Computed values

formula & case & method & remark & Hf 4f7/2 CLS (reference: Hf bonded to 4 N in gas-phase TDMAHf) [eV] \\
\hline
amorphous HfO2 with 6.7 OH per nm² & Hf atom (in C4H12HfN2; bonded to 2 N, and to 4 O of the surface) of the adsorbed product of the step O-H* + O-Hf(NMe2)3* → (O)2Hf(NMe2)2* + HNMe2 (earlier: Hf(NMe2)4 binds at O-H and loses NMe2 as HNMe2), coverage 0.84 per nm² & HSE06 ΔSCF on r²SCAN+rVV10 geometries & not checked against measurements; one small patch, and a learned potential made the glass; the product may have lower forms; less sure for a transition metal in a compound & 0.04 \\